DFT results

Within r2SCAN+rVV10, Sr2NiGa (R3m) is found to have a shear modulus of 6 GPa and a Young's modulus E of 18 GPa.

AgCu2SbTe4 (I-4) was studied in HSE06, where its calculated energy band gap equals 0.00 eV.